* amorphous SiO2 with 4.1 OH/nm², band of the umbrella of CH3 bonded to C (mixed with the bend of CH bonded to two C and Ru; C-C stretch of CH bonded to two C and Ru; one mode per cell) at the reacting site before the step O-H* + O-Ru(EtCp)* → (O)2Ru* + EtCpH (earlier: Ru(EtCp)(dmpd) binds at O-H and loses dmpd as Hdmpd; dmpd = 2,4-dimethylpentadienyl), A_cell = 1.5 nm²: r2SCAN+rVV10 (remark: such values missed their lab check in r2SCAN+rVV10; one small patch, and a learned potential made the glass) harmonic wavenumber 1387 cm-1